Q: What does HSE06+D3 give for PN2Cl5 in P1, no. 1 (remark: doubtful)?
A: The electron band mass is 2.64 m₀.

Task: estimate the SCAN result for CaTlInPbBr6 in R3 (remark: doubtful).
Answer: electron band mass 1.11 m₀

Q: What does PBEsol+D3(BJ) give for chalcopyrite AgAlS2 in I-42d, no. 122 (sheared by +4.5% between the [110] and [001] axes)?
A: The electron band mass is 0.22 m₀.

Task: estimate the r²SCAN result for Ga2Al2PSb3 in C2, no. 5.
Answer: electron band mass 0.18 m₀

Task: estimate the SCAN+rVV10 result for ZrS2 in P6_3mc, no. 186 (-0.5% equibiaxial strain in (0001)) (remark: doubtful: the result may have an error that comes from the set-up or the analysis).
Answer: electron band mass 0.75 m₀

Q: What does r²SCAN give for LaSn2BiO6 in R-3, no. 148?
A: The electron band mass is 0.84 m₀.

Q: What does HSE give for Rb2LiMnH6 in P-3m1, no. 164?
A: The electron band mass is 0.99 m₀.

Task: estimate the rev-vdW-DF2 result for Hf4ZrS6Se4 in P3m1, no. 156.
Answer: electron band mass 0.55 m₀

Task: estimate the HSE result for Cu2SrSe2 in P-3m1, no. 164.
Answer: electron band mass 0.15 m₀

Q: What does GGA-PBEsol give for MgBe3Se4 in P-43m, no. 215?
A: The electron band mass is 0.41 m₀.

Task: estimate the rev-vdW-DF2 result for ZrMo2O8 in P-3m1, no. 164 (uniaxial [1-100] strain of +2%, laterally clamped).
Answer: electron band mass 0.85 m₀

Task: estimate the HISS result for LiLa2FeO6 in R-3, no. 148 (uniaxial [0001] strain of -1.5%) (remark: not the ground state).
Answer: electron band mass 1.54 m₀

Task: estimate the AM05 result for tetragonal rutile SnO2 (-1.5% equibiaxial strain in (100)).
Answer: electron band mass 0.20 m₀
Experiment gives unstrained SnO2 (P42/mnm) an electron mass of 0.3 m_e (density-of-states).

Task: estimate the TASK result for N in P6_3/mmc, no. 194 (remark: doubtful: the differences between the cells may be largely numerical noise or rounding).
Answer: electron band mass 2.89 m₀

Q: What does HLE16 give for HfZrPdS6 in P1, no. 1 (+1% equibiaxial strain in (010)) (remark: doubtful)?
A: The electron band mass is 0.63 m₀.

Q: What does rev-vdW-DF2 give for BiAs7O12 in P1, no. 1?
A: The electron band mass is 1.10 m₀.